First-principles data

1. a-InGaZnO (In:Ga:Zn = 1:4:1), O atom (bonded to 2 In and 1 Ga; 3.76 Å from the defect) at interstitial H (charge -1; as H on metal; nearest metals In at 1.8 Å, In at 3.0 Å, Ga at 3.1 Å, Ga at 3.2 Å and Ga at 3.2 Å): DFT (r2SCAN) (remark: such values missed their lab check; a learned potential made the glass; usually not the lowest form at this charge; includes a lasting rearrangement of the glass) quadrupole coupling C_Q of ¹⁷O 4.41 MHz, field-gradient asymmetry η 0.65